PrLaS<sub>3</sub> (No. 62) by DFT-HSE06 (remark: 4f levels left out) -> computed minimum vertical gap between the valence and conduction bands 1.66 eV, computed band gap with SOC 1.61 eV
Ge<sub>3</sub>Te<sub>4</sub> (No. 166), (01-18) surface plane by r2SCAN+rVV10 -> vacuum work function 4.61 eV
IrCo<sub>2</sub>Sc<sub>5</sub> (No. 140), (112) surface plane by DFT-r2SCAN -> vacuum work function 3.12 eV
Bi3SbTe6 (R-3m) by HSE06 with spin-orbit coupling -> computed bandgap energy 0.08 eV
raspite (WPbO<sub>4</sub>) (No. 14) by r2SCAN+rVV10 -> magnetic moment per atom 0.00 μB per atom
InZn<sub>5</sub>Ba<sub>5</sub> (No. 187), (0001) surface plane by DFT-r2SCAN (remark: on the Ba side of (0001), N next to Ba, H to Ba and In) -> NH<sub>3</sub> dissociation barrier relative to the adsorbed molecule at the r2SCAN level 0.74 eV, r2SCAN NH<sub>3</sub>(g) dissociative chemisorption barrier 0.16 eV, E<sub>ads</sub>(dissociated NH<sub>3</sub>, adjacent fragments, r2SCAN) -1.23 eV, energy of the NH<sub>3</sub> dissociation transition state with the r2SCAN functional 0.161 eV
Mg3ZnN (Pm-3m), (100) surface by DFT-r2SCAN -> surface energy per unit area 0.84 J/m^2
M'-type TaLuO<sub>4</sub> by an optimally tuned hybrid (PBE-based) -> tuned percentage of short-range HF exchange 25.8 %, mean-square spread of the Wannier orbital chosen for optimal tuning 1.10 Å²
AlAgGeTe<sub>4</sub> (No. 82) by DFT-r2SCAN -> enthalpy of formation -0.28 eV per atom
YTaB4 (P6/mmm) by DFT-r2SCAN -> enthalpy of formation -0.79 eV per atom
B1 MgO, substitutional thallium on the magnesium site (TlMg) by r2SCAN, against HSE06's band edges -> donor transition level below the conduction band minimum 2.23 eV, acceptor ionization energy 4.62 eV, depth ΔE of the deepest defect level from the closer of E<sub>c</sub> and E<sub>v</sub> 2.23 eV
HfZnF<sub>6</sub> (No. 148) by DFT-r2SCAN -> magnetic moment per atom 0.00 μB per atom